Calculated properties

4H-SiC/a-Al0.7La0.3O1.5 interface by r2SCAN (remark: a learned potential made the glass) -> dielectric film density 4.082 g/cc, ε∞ of the gate dielectric 3.084
C22H42Si2 [P-1] by r²SCAN+rVV10 -> average Bader charge of C -0.24 e
Ca3Pb [Pm-3m] by HSE06 with spin–orbit coupling -> intrinsic electrical conductivity divided by the relaxation time at 300 K 14 ×10¹⁸ per Ω m s, intrinsic electrical conductivity divided by the relaxation time at 600 K 16 ×10¹⁸ per Ω m s, intrinsic electrical conductivity divided by the relaxation time at 900 K 21 ×10¹⁸ per Ω m s
Ag3FeSc4 [P4/mmm] by r2SCAN -> ratio of bulk modulus to shear modulus 3.06
Ni2Ru [C2/m] by r²SCAN with spin–orbit coupling -> magnetocrystalline anisotropy energy per unit volume 0.14 MJ/m³, magnetic anisotropy energy (MAE) 0.016 meV per magnetic atom, μ₀H_K 0.81 T, magnetic hardness parameter κ 0.95
Rb5AuH4 [C2/m], 197Au Mössbauer spectrum by r²SCAN+rVV10 -> Mössbauer quadrupole splitting of gold -0.43 mm/s, zz component of the Au electric-field-gradient tensor in its principal axis system -3.74 ×10²¹ V/m², EFG asymmetry (Au) 0.68
MgPSe3 on BiTeBr by HSE06 with a spin-orbit shift -> calculated band gap Eg of the bottom layer 1.226 eV, calculated band gap Eg of the top layer 3.039 eV
BaV8O21 [P-1], Mo on V's site, site 2i at 0.46 0.18 0.08 by r²SCAN with HSE06 band edges (remark: further charges may be stable) -> (+1/0) donor level below the conduction band 0.12 eV